Simulation summary

| Compound | Case | Functional | Remark | Result |
|---|---|---|---|---|
| amorphous SiOC (9 at.% C, no H, modeled as Si₄₂C₁₀O₆₄) | reaction Si-O + H2S → Si-SH + H-O of one molecule with one Si-O bond, site selected as typical, Si–O distance 1.67 Å, first shell of 3 O and 1 C for the attacked Si and 2 Si for the leaving O, Si–O–Si = 131° | PBE0-D3(BJ) on r2SCAN+rVV10 geometries | the same calculation in r2SCAN+rVV10 missed its lab check on reaction energies; the glass is a bond-switching model | reaction energy ΔE referenced to the isolated molecule and the bare glass, negative if favorable 0.86 eV |
| the reaction HfHCl2* → HfCl2* + H* on Hf/N-terminated HfN(100) | - | r2SCAN+rVV10//rev-vdW-DF2 | this method puts whole depositions too far uphill | reaction energy at infinite separation of the adsorbed species 0.29 eV |
| reaction Ir(Cp)* → Ir* + (Cp)* on Ir(100) | - | optB88-vdW//rev-vdW-DF2 | this method puts whole depositions too far uphill | reaction energy at infinite separation of the adsorbed species -0.13 eV |
| CHCHCHCHCCHCH* → CHCHCCHCH* + C₂H₂* on Rh(100) | - | RPBE//rev-vdW-DF2 | not checked against measurements | reaction energy at infinite separation of the adsorbed species -0.38 eV |
| Si(001)-(2×1):H surface with SB steps of the nonrebonded type, bare only at the reaction site | reaction SbH3(g) → SbH2* + H* (dissociative adsorption) at two neighbouring atoms of a step's edge (bare Si and bare Si), lateral cell area of 4.73 nm² | RPBE//r2SCAN+rVV10 | not checked against measurements | E(product) − E(separated reactants) -2.01 eV |
| the reaction SiH3CH3* → CH3* + SiH3* on Si-terminated NiSi2(111) precovered with 9.5 Cl per nm² | 1.15 nm² cell | rev-vdW-DF2 | not checked against measurements; the surface itself rearranges; the layer rearranges into a higher form than its reference, and a lower one may exist | reaction energy at infinite separation of the adsorbed species 1.07 eV |
| HfSi(210) surface reaction SiCl₂CH₃* → SiClCH₃* + Cl* (Si-terminated slab, cell edges b < c < a) | - | RPBE//rev-vdW-DF2 | not checked against measurements | reaction energy at infinite separation of the adsorbed species -0.36 eV |
| Zr₂Al₂O₇ in non-crystalline form | reaction Zr-O + NH3 → Zr-NH2 + H-O of one molecule with one Zr-O bond, one representative bond of length 2.17 Å between the attacked Zr (bound to 7 O) and the departing O (bound to 1 Al and 2 Zr, at 97° and 107° to the bond) | r2SCAN+rVV10 | this method missed its lab check on reaction energies; a learned potential made the glass; other bonds change too; the search is unsure in glasses with a metal; the attacked bond doesn't fully break | reaction energy ΔE referenced to the isolated molecule and the bare glass, negative if favorable 2.52 eV |
| dissociation of adsorbed MoO₂I₂ into adsorbed MoO₂I and I on C-precovered Mo(110) (8.9 C atoms per nm²) | lateral cell area: 1.12 nm² | rev-vdW-DF2 | this method puts whole depositions too far uphill; the surface itself rearranges; the layer rearranges into a higher form than its reference, and a lower one may exist; it may split as it lands; the layer has a lower arrangement that the search missed; may include a further rebuilding of the surface | reaction energy at infinite separation of the adsorbed species -0.31 eV |
| reaction AlCpCl* → AlCl* + (Cp)* on Al/Cu-terminated η2-CuAl(001) (axes b < c < a) | - | rev-vdW-DF2 | this method puts whole depositions too far uphill | reaction energy at infinite separation of the adsorbed species -0.30 eV |
| surface decomposition of CH₃CHCH* to CH₃CCH* + H* on the Al termination of Ni₂Al₃(10-11) | - | rev-vdW-DF2 | not checked against measurements | reaction energy at infinite separation of the adsorbed species -0.33 eV |
| elementary step CH₃CHCH* → CH₃CCH* + H* on the Al/Cu-terminated θ-CuAl₂(101) surface | - | rev-vdW-DF2 | not checked against measurements | reaction energy at infinite separation of the adsorbed species 0.21 eV |